DFT results

Compound	Case	Functional	Remark	N↑ − N↓ summed over all Mg atoms [electrons]	N↑ − N↓ summed over all O atoms [electrons]	N↑ − N↓ summed over all P atoms [electrons]
rock-salt MgO	phosphorus-on-oxygen substitution, +2 charge state, S = 1/2, symmetry close to C2	PBEsol on HSE06 geometries	this charge is never the stable one	0.14	0.35	0.52